Computed values

With LAK, we obtain for CoNi2Si3P6 (space group C2) (remark: doubtful: it includes the strain energy of another functional's geometry) an energy of mixing from NiSiP2 and CoSiP2 in the P-4m2 structure of 3.083 meV/atom.